Calculated properties

When a Zn atom (neighbours O at 1.91, 1.96, 2.02 and 2.11 Å; nearest metal Zn at 2.77 Å; 2.35 Å from the defect) at interstitial H (charge +1; as a hydroxyl; nearest metals Zn at 2.2 Å, Zn at 2.4 Å, Zn at 2.4 Å, Zn at 2.5 Å and Zn at 3.2 Å) in amorphous oxide with a metal composition of In:Ga:Zn = 2:1:3 is calculated with LAK ΔSCF on r²SCAN geometries (remark: not checked against measurements; a learned potential made the glass; includes a lasting rearrangement of the glass; without the cell's charged background, about 0.2 eV higher per unit of positive charge), the E_B(Zn 2p) − ⟨E_B(Zn 2p, defect-free film)⟩ is 0.42 eV.

When the metal atom (of those within 4 Å) whose 1s level changes most at interstitial H (charge +1) in InGaZnO4 (amorphous, low density, 5.24 g/cm³) is calculated with LAK ΔSCF on r²SCAN geometries (remark: not checked against measurements; a learned potential made the glass; without the cell's charged background, about 0.2 eV higher per unit of positive charge; some sites include a lasting rearrangement of the glass), the Zn 2p core-level shift (CLS) averaged over 16 Zn sites and referenced to the mean Zn binding energy in the defect-free film is 0.33 eV, the Zn 2p XPS binding-energy shift from the element's average in the defect-free film (lowest of 16 sites occupied by Zn) is -0.15 eV, the XPS binding-energy shift of Zn 2p from the zinc average in the defect-free film (highest value among 16 sites where the probed atom is Zn) is 0.96 eV and the Zn 2p ⟨ΔE_b⟩ over the 12 sites with bonds to 4 O (zero at the mean Zn binding energy of the film without defects) is 0.25 eV.

We ran HSE06 ΔSCF on r²SCAN geometries on a Zn atom (with a share of the trapped electrons; neighbours O at 1.87, 1.89 and 1.89 Å; nearest metal Zn at 2.91 Å; 2.4 Å from the defect) at an O vacancy (charge 0; the missing O was bonded to 2 In and 2 Zn; nearest metals In at 1.5 Å, Zn at 1.9 Å, Zn at 2.4 Å, In at 2.5 Å and Zn at 2.9 Å) in amorphous In-Zn oxide (In:Zn = 1:2) (remark: not checked against measurements; a learned potential made the glass; includes a lasting rearrangement of the glass) and found that its E_B(Zn 2p) − ⟨E_B(Zn 2p, defect-free film)⟩ is 0.19 eV.

We ran LAK ΔSCF on r²SCAN geometries on a Zn atom (neighbours O at 1.90, 1.96, 1.98 and 2.10 Å; nearest metal Ga at 2.89 Å; 2.66 Å from the defect) at an O vacancy (charge +2; the missing O was bonded to 2 Ga and 1 Zn; nearest metals Ga at 1.6 Å, Ga at 2.4 Å, Zn at 2.7 Å, Ga at 3.0 Å and Ga at 3.5 Å) in amorphous In-Ga-Zn oxide (In:Ga:Zn = 1:4:1) (remark: not checked against measurements; a learned potential made the glass; includes a lasting rearrangement of the glass; without the cell's charged background, about 0.2 eV higher per unit of positive charge) and found that its E_B(Zn 2p) − ⟨E_B(Zn 2p, defect-free film)⟩ is 0.72 eV.

When a Zn atom (with a share of the trapped electrons; neighbours O at 1.94, 2.10 and 2.41 Å; nearest metal Ga at 2.43 Å; 2.78 Å from the defect) at interstitial H (charge -1; as a hydroxyl; nearest metals In at 2.6 Å, Zn at 2.8 Å, In at 2.8 Å, In at 2.9 Å and In at 3.0 Å) in amorphous oxide with a metal composition of In:Ga:Zn = 3:1:1 is calculated with LAK ΔSCF on r²SCAN geometries (remark: not checked against measurements; a learned potential made the glass; it may ionize in a larger cell; metals trap two of the electrons, and in HSE06 such forms are almost never as stable as charge +1; includes a lasting rearrangement of the glass; without the cell's charged background, about 0.2 eV higher per unit of positive charge), the E_B(Zn 2p) − ⟨E_B(Zn 2p, defect-free film)⟩ is -0.06 eV.

When a Zn atom (with a share of the trapped electrons; neighbours O at 2.00, 2.24 and 2.26 Å; H at 1.67 Å; nearest metal Zn at 2.46 Å; 1.67 Å from the defect) at an O vacancy with one H 2.7 Å away (charge -1; as H on metal; the missing O was bonded to 1 In and 3 Zn; the metals nearest to the vacant site are Zn at 1.6 Å, Zn at 1.8 Å, In at 2.0 Å, Zn at 2.2 Å and Zn at 3.1 Å) in amorphous oxide with a metal composition of In:Ga:Zn = 5:1:6 is calculated with LAK ΔSCF on r²SCAN geometries (remark: not checked against measurements; a learned potential made the glass; it may ionize in a larger cell; metals trap two of the electrons, and in HSE06 such forms are almost never as stable as charge +1; without the cell's charged background, about 0.2 eV higher per unit of positive charge), the E_B(Zn 2p) − ⟨E_B(Zn 2p, defect-free film)⟩ is -0.42 eV.

When a Zn atom (with a share of the trapped electrons; neighbours O at 1.94, 1.96 and 2.13 Å; nearest metal Zn at 2.53 Å; 1.61 Å from the defect) at an O vacancy (charge 0; the missing O was bonded to 1 In and 2 Zn; nearest metals Zn at 1.6 Å, Zn at 1.7 Å, In at 1.8 Å, Zn at 2.8 Å and In at 3.0 Å) in amorphous oxide with a metal composition of In:Ga:Zn = 1:1:4 is calculated with LAK ΔSCF on r²SCAN geometries (remark: not checked against measurements; a learned potential made the glass), the E_B(Zn 2p) − ⟨E_B(Zn 2p, defect-free film)⟩ is 0.17 eV.

When a Zn atom (neighbours O at 1.95, 1.97 and 2.12 Å; H at 1.57 Å; nearest metal Zn at 2.79 Å; 1.57 Å from the defect) at interstitial H (charge -1; as H on metal; nearest metals Zn at 1.6 Å, Zn at 1.9 Å, Zn at 2.7 Å, Ga at 2.9 Å and Zn at 3.3 Å) in amorphous oxide with a metal composition of In:Ga:Zn = 1:3:6 is calculated with r²SCAN ΔSCF (remark: not checked against measurements; a learned potential made the glass; usually not the lowest form at this charge; includes a lasting rearrangement of the glass; without the cell's charged background, about 0.2 eV higher per unit of positive charge), the E_B(Zn 2p) − ⟨E_B(Zn 2p, defect-free film)⟩ is 0.10 eV.